Simulation summary

Compound; System; Functional; Remark; Result
bare, siloxane-bridged (0001) surface of α-quartz SiO2; reaction ZrCl4 → ZrCl3* + Cl* (dissociative adsorption), 1.44 nm² cell; transition-state theory on HSE06-D3(BJ)//r²SCAN+rVV10 with a ωB97M-V cluster correction; "r2SCAN+rVV10 missed its lab check on barriers; may be largely strain"; "log10 of the rate of crossing the barrier in s⁻¹ (from the gas at 1 Torr, per free site, 100 °C) -43.8; log10 of the rate of crossing the barrier in s⁻¹ (from the gas at 1 Torr, per free site, 200 °C) -34.4; log10 of the rate of crossing the barrier in s⁻¹ (from the gas at 1 Torr, per free site, 300 °C) -28.3; log10 of the rate of crossing the barrier in s⁻¹ (from the gas at 1 Torr, per free site, 400 °C) -23.9; log10 of the rate constant of crossing the barrier in s⁻¹ (from the adsorbed state, 100 °C) -38.7; log10 of the rate constant of crossing the barrier in s⁻¹ (from the adsorbed state, 200 °C) -28.1"
Si(111), with one H on each top Si atom; etch step (*Si)3SiH + NF2(g) → (*Si)3Si• + NHF2(g) (NF2• taking H), 1.15 nm² cell; transition-state theory on r²SCAN+rVV10; "this method missed its lab check on barriers; semilocal DFT tends to lower or remove radicals' barriers"; "log10 of the rate of crossing the barrier in s⁻¹ (from the gas at 1 Torr, per free site, 25 °C) -2.7; log10 of the rate of crossing the barrier in s⁻¹ (from the gas at 1 Torr, per free site, 250 °C) -0.4; log10 of the rate of crossing the barrier in s⁻¹ (from the gas at 1 Torr, per free site, 600 °C) 1.0; log10 of the rate constant of crossing the barrier in s⁻¹ (from the adsorbed state, 25 °C) 5.9"